Calculated properties

Calculations on Rb2K3NaO2Te in Pmm2 with r2SCAN (remark: doubtful) yield a hole mass (harmonic mean over directions) of 2.314 m_e.
Calculations on SnAg2BeS4 in #121 with r2SCAN yield a hole mass (harmonic mean over directions) of 0.388 m_e.